Calculated properties

According to PET-MAD-S 1.6 (machine-learned potential), CuAuAg4 [C2/m] has a compression modulus of 103 GPa.
At the hybrid DFT (HSE06) level, BaCdOPo [#186] ((10-10) in-plane biaxial strain of +1.5%) shows a calculated smallest direct gap of 1.357 eV.
According to LAK, KCP [#9] (remark: doubtful) has a directional harmonic mean hole mass ⟨1/mh*⟩⁻¹ of 7.924 mₑ.
According to DFT (r2SCAN), HfIn5Pt4 [C2/m] has a cell volume per atom of 20 Å^3/atom.
According to DFT (r2SCAN), Rb2LiAlF6 [#164] (remark: without LO-TO splitting) has an ω_max(Γ) of 708 cm^-1.
According to DD-RSH-CAM, CdBe3S3Se [#25] (+3% [100] uniaxial strain) has a calculated band gap Eg of 4.1 eV.
At the MACE-MPA-0 (machine-learned potential) level, LaYPt2 [#38] ((001) in-plane biaxial strain of +0.8%) (remark: without LO-TO splitting) shows an ω_max(Γ) of 131 cm^-1.
At the SevenNet-0 (machine-learned potential) level, Cs2AuCl [#166] shows a ΔEf of -1.2 eV per atom.
Experimentally, AlN (P63mc) has a band gap of 6.2 eV (2H, direct). According to PBEsol+D3, wurtzite AlN has a calculated smallest direct gap of 4.167 eV.
According to DFT (r2SCAN), NbMnPt2 [I4/mmm] (remark: not the ground state) has a magnetization M of 0.8 μ_B/atom.
At the DFT (PBEsol) level, Ba3Al3Ge2SbO14 [#150] shows a single-crystal elastic constant C33 of 176.4 GPa, a single-crystal elastic constant C44 of 57.33 GPa, a Hill-averaged Poisson ratio of 0.304, a longitudinal sound velocity vl (polycrystalline) of 5.689 km/s, an isotropic aggregate VS of 3.020 km/s and a θD^el of 416.3 K.
According to rev-vdW-DF2, Pt3SSe5 [#156] has a cell volume per atom of 21 Å^3/atom.
According to HSEsol+SOC, ordered In0.625Al0.375As [#160] (keeping the In5Al3P8 lattice) has a calculated smallest direct gap of 1.428 eV.
According to DFT (r2SCAN), TiRh7 [#225] ((001) in-plane biaxial strain of +3%) has a density of electronic states g(E) within roughly 0.2 eV on either side of the Fermi level of 0.918 states/eV per atom, a ΔE vs. the undeformed cell of 30.08 meV per atom and an avg. in-plane stress (+ = tension) of 10.95 GPa.
At the DFT (r2SCAN) level, Hf2ZrN [C2] shows a mean interatomic distance between hafnium and its 2 nearest neighbouring atoms of 2.237 Å and a mean interatomic distance between zirconium and its 2 nearest neighbouring atoms of 2.263 Å.
At the hybrid DFT (HSE06) level, Cu2FeI4 [#121] (remark: doubtful) shows a calculated band gap Eg of 2.6 eV.